Crystal & Space group & Case & measured & Theory & Result \\
\hline
Ta$_{3}$MoO$_{8}$ & I4/mmm & - & - & SevenNet-l3i5 (machine-learned potential) & Poisson's ratio (Voigt–Reuss–Hill average) 0.395; isotropic aggregate V$_{P}$ 6.022 km/s; polycrystalline transverse sound velocity 2.511 km/s; Debye temperature (elastic) 384.4 K \\
V$_{7}$Ni & Im$\bar{3}$m & - & - & BEEF-vdW & Poisson's ratio (Voigt–Reuss–Hill average) 0.382; isotropic aggregate V$_{P}$ 6.178 km/s; polycrystalline transverse sound velocity 2.704 km/s; Debye temperature (elastic) 386.1 K \\
KBaSb & F$\bar{4}$3m & - & - & LDA & Poisson's ratio (Voigt–Reuss–Hill average) 0.309; isotropic aggregate V$_{P}$ 3.093 km/s; polycrystalline transverse sound velocity 1.625 km/s; Debye temperature (elastic) 154.3 K \\
cubic CaSiO3 perovskite & Pm-3m & - & CaSiO3 (wollastonite, P-1): longitudinal speed of sound = 7.48 km/s, transverse speed of sound = 4.26 km/s, Debye temperature = 594 K (from elastic constants) & r2SCAN & Poisson's ratio (Voigt–Reuss–Hill average) 0.216; isotropic aggregate V$_{P}$ 10.55 km/s; polycrystalline transverse sound velocity 6.350 km/s; Debye temperature (elastic) 1001 K \\
CaInF6 & Fm-3m & - & - & PBEsol & Poisson's ratio (Voigt–Reuss–Hill average) 0.389 \\
Rb$_{2}$O (rubidium monoxide) & Fm$\bar{3}$m & lattice parameters set to K$_{2}$O values & - & AM05 & Poisson's ratio (Voigt–Reuss–Hill average) 0.357; isotropic aggregate V$_{P}$ 3.890 km/s; polycrystalline transverse sound velocity 1.833 km/s; Debye temperature (elastic) 219.6 K \\
ScCu$_{5}$ & F$\bar{4}$3m & - & - & PBEsol & Poisson's ratio (Voigt–Reuss–Hill average) 0.345; isotropic aggregate V$_{P}$ 5.135 km/s; polycrystalline transverse sound velocity 2.497 km/s; Debye temperature (elastic) 355.4 K \\
Hg$_{3}$ZnS$_{4}$ & Amm2 & lattice parameters set to Hg$_{3}$ZnSe$_{4}$ values & - & PBEsol & Poisson's ratio (Voigt–Reuss–Hill average) 0.241; isotropic aggregate V$_{P}$ 3.063 km/s; polycrystalline transverse sound velocity 1.789 km/s; Debye temperature (elastic) 196.3 K \\
spinel-type dilithium molybdate & - & - & - & PBEsol & Poisson's ratio (Voigt–Reuss–Hill average) 0.273; isotropic aggregate V$_{P}$ 5.617 km/s; polycrystalline transverse sound velocity 3.139 km/s; Debye temperature (elastic) 474.0 K \\
YNiSb & F-43m & - & - & PBEsol & Poisson's ratio (Voigt–Reuss–Hill average) 0.245; isotropic aggregate V$_{P}$ 5.051 km/s; polycrystalline transverse sound velocity 2.936 km/s; Debye temperature (elastic) 354.5 K \\
Cs$_{2}$LiBiCl$_{6}$ & Fm$\bar{3}$m & lattice parameters set to Cs$_{2}$LiInCl$_{6}$ values & - & HSE06 & Poisson's ratio (Voigt–Reuss–Hill average) 0.297; isotropic aggregate V$_{P}$ 3.448 km/s; polycrystalline transverse sound velocity 1.853 km/s; Debye temperature (elastic) 202.7 K \\
Ba$_{2}$MgSO$_{6}$ & Fm$\bar{3}$m & - & - & PBEsol & Poisson's ratio (Voigt–Reuss–Hill average) 0.265; isotropic aggregate V$_{P}$ 6.301 km/s; polycrystalline transverse sound velocity 3.563 km/s; Debye temperature (elastic) 519.2 K \\
Mg5TaO6 & C2/m & - & - & r2SCAN & Poisson's ratio (Voigt–Reuss–Hill average) 0.263; isotropic aggregate V$_{P}$ 7.066 km/s; polycrystalline transverse sound velocity 4.008 km/s; Debye temperature (elastic) 618.9 K \\
VSi & P213 & - & - & r2SCAN & Poisson's ratio (Voigt–Reuss–Hill average) 0.304; isotropic aggregate V$_{P}$ 7.781 km/s; polycrystalline transverse sound velocity 4.126 km/s; Debye temperature (elastic) 582.8 K \\
MoCr$_{4}$In & F$\bar{4}$3m & - & - & HSEsol & Poisson's ratio (Voigt–Reuss–Hill average) 0.315; isotropic aggregate V$_{P}$ 6.703 km/s; polycrystalline transverse sound velocity 3.482 km/s; Debye temperature (elastic) 495.3 K \\
ZrCu$_{4}$Zn & F$\bar{4}$3m & - & - & PBEsol & Poisson's ratio (Voigt–Reuss–Hill average) 0.310; isotropic aggregate V$_{P}$ 5.310 km/s; polycrystalline transverse sound velocity 2.788 km/s; Debye temperature (elastic) 391.4 K \\
TiMo$_{4}$In & F$\bar{4}$3m & - & - & PBEsol & Poisson's ratio (Voigt–Reuss–Hill average) 0.337; isotropic aggregate V$_{P}$ 5.699 km/s; polycrystalline transverse sound velocity 2.828 km/s; Debye temperature (elastic) 368.9 K \\
SrSnS$_{3}$ & Pm$\bar{3}$m & - & - & vdW-DF2 & Poisson's ratio (Voigt–Reuss–Hill average) 0.297; isotropic aggregate V$_{P}$ 4.504 km/s; polycrystalline transverse sound velocity 2.420 km/s; Debye temperature (elastic) 262.6 K \\
ZnCu$_{7}$ & Fm$\bar{3}$m & - & - & PBEsol & Poisson's ratio (Voigt–Reuss–Hill average) 0.375; isotropic aggregate V$_{P}$ 4.842 km/s; polycrystalline transverse sound velocity 2.167 km/s; Debye temperature (elastic) 321.7 K \\
cubic cesium hexabromotungstate(IV) & Fm-3m, no. 225 & - & - & PBEsol+U & Poisson's ratio (Voigt–Reuss–Hill average) 0.273; isotropic aggregate V$_{P}$ 2.016 km/s; polycrystalline transverse sound velocity 1.127 km/s; Debye temperature (elastic) 116.9 K \\
Pd$_{3}$Cd & Pm$\bar{3}$m & lattice parameters set to Pd$_{3}$In values & - & PBEsol & Poisson's ratio (Voigt–Reuss–Hill average) 0.380; isotropic aggregate V$_{P}$ 4.329 km/s; polycrystalline transverse sound velocity 1.904 km/s; Debye temperature (elastic) 255.9 K \\
Mg$_{6}$SnO$_{8}$ & Fm$\bar{3}$m & - & - & PBEsol & Poisson's ratio (Voigt–Reuss–Hill average) 0.213; isotropic aggregate V$_{P}$ 7.889 km/s; polycrystalline transverse sound velocity 4.766 km/s; Debye temperature (elastic) 718.6 K \\
NbOs$_{3}$ & Pm$\bar{3}$m & - & - & HSE06 & Poisson's ratio (Voigt–Reuss–Hill average) 0.271; isotropic aggregate V$_{P}$ 5.775 km/s; polycrystalline transverse sound velocity 3.239 km/s; Debye temperature (elastic) 438.3 K \\
antifluorite Li2S & Fm-3m & - & - & optB88-vdW & Poisson's ratio (Voigt–Reuss–Hill average) 0.181; isotropic aggregate V$_{P}$ 7.265 km/s; polycrystalline transverse sound velocity 4.535 km/s; Debye temperature (elastic) 596.9 K \\